TaAs4O8F (space group P4mm) by HSE06 hybrid DFT -> calculated smallest direct band-gap energy E_g,dir 4.53 eV, calculated SOC-corrected band gap 3.83 eV, mass density 4.07 g cm⁻³, decomposition energy (negative if stable) 94 meV per atom
LiBO2 (space group Cmc21) by HSE06, on the structure from r2SCAN, of the electrons alone, at long wavelengths -> optical birefringence from the HSE06 hybrid functional 0.146, HSE06 refractive index 1.550
Be7SnTe8 (space group P3m1) by DFT (PBEsol) -> V/N 23.3 Å^3/atom
Nb2MgN3 (space group P63/mmc) by r2SCAN meta-GGA -> ΔE_f -1.29 eV/atom
PaLiO3 (space group R3c) by HSE06 hybrid DFT -> calculated E_g 5.19 eV
V4Hf3O16 (space group P-1) by r2SCAN+U -> elastic shear modulus 58 GPa, tensile modulus 154 GPa
MgBi2Te4 (space group R-3m) by vdW-DF-cx -> ΔE_f -0.40 eV/atom
Zr3BeSiB4 (space group P-6) by r2SCAN meta-GGA -> elastic shear modulus 182 GPa, tensile modulus 418 GPa
PtGeTe (space group P213) by r2SCAN+rVV10 -> calculated E_g 0.39 eV
AgCaI3 (space group C2/m) by r2SCAN meta-GGA -> incompressibility 13 GPa
Al2BeSiN4 (space group I-42m), temperature: 300, grain: 20 by r2SCAN meta-GGA -> κ_L along c at room temperature (r2SCAN-BTE) 118.95 W/m-K
AlHoB4 (space group Pbam) by r2SCAN meta-GGA -> mass density 6.46 g cm⁻³, decomposition energy (negative if stable) -5 meV per atom, total DOS at the Fermi energy 0.09 per eV per atom